Simulation summary

Formula & Symmetry & Functional & Bulk modulus K [GPa] \\
\hline
CuNi$_5$Si$_3$ & P6$_3$/mcm, No. 193 & r2SCAN & 214 \\
NaB$_6$ & Pm$\bar{3}$m, No. 221 & PBEsol & 137 \\
Sc3O4Br & Pmmn & r2SCAN & 48 \\
Ca11Cu4In9 & Cmmm & r2SCAN+rVV10 & 43 \\
AgYbGe & P$\bar{6}$2m, No. 189 & PBEsol & 80 \\
BaSbF$_5$ & Pbcm, No. 57 & r2SCAN & 30 \\
Pt$_5$Ni$_6$ & P1, No. 1 & r2SCAN & 216 \\
Co$_2$Fe$_8$Ge & P$\bar{1}$, No. 2 & r2SCAN & 174 \\
ZnCuF$_5$ & P2$_1$/c, No. 14 & r2SCAN & 56 \\
GaFe$_{14}$V & Cmmm, No. 65 & r2SCAN & 166 \\
NbTiLiO$_5$ & Pnma, No. 62 & r2SCAN & 135 \\
RbNdTe₂ & #166 & r2SCAN+rVV10 & 30 \\
Ga$_2$Sc$_4$O & I4/mmm, No. 139 & r2SCAN+rVV10 & 96 \\
cubic perovskite CuLaO$_3$ & - & r2SCAN+U & 192 \\
Ti$_2$CP & P6$_3$/mmc, No. 194 & r2SCAN & 194 \\
(H3O)UVO6 & P21/c & r2SCAN+rVV10 & 46 \\
anti-CdI2-type Ti$_2$O & - & PBEsol & 198 \\
ZnPdY$_2$ & Amm2, No. 38 & r2SCAN & 74 \\
MoK$_2$F$_5$ & C2/c, No. 15 & r2SCAN+rVV10 & 38 \\
K$_2$Si$_4$O$_9$ & P$\bar{1}$, No. 2 & r2SCAN & 24 \\
Be$_2$CaN$_2$ & P$\bar{3}$m1, No. 164 & r2SCAN & 165 \\
ScMo2O6 & P21/c & r2SCAN+rVV10 & 232 \\
Zn$_4$Ir$_2$Pr & P4$_2$/mnm, No. 136 & r2SCAN & 123 \\
AlTa$_8$ & R$\bar{3}$, No. 148 & r2SCAN & 189 \\